Within r2SCAN, the (001) surface of IrBiP (P21/c) (8.8 Å film) is found to have an average nearest-neighbor distance of 2.411 Å, a film thickness (nucleus to nucleus) of 7.562 Å and a minimum distance between any two atoms of 2.225 Å.